First-principles data

a free-standing (100) film of 6 cation layers cut from polar orthorhombic (Pca21) HfO2, polar axis c, with 2 HF taken up on each face per 25 Å² cell by one-shot HSE06 on r2SCAN+rVV10 orbitals and geometries (remark: not checked against measurements) -> surface energy (mean of both faces, relative to the crystal and free HF at 0 K) -0.81 J/m², energy relative to the bulk monoclinic (P21/c) phase and free HF at 0 K -141.7 meV per cation, energy of the crystal that it was cut from relative to the bulk monoclinic (P21/c) phase 71.9 meV per cation, energy change from the bare film (per HF taken up, negative if favorable) -1.848 eV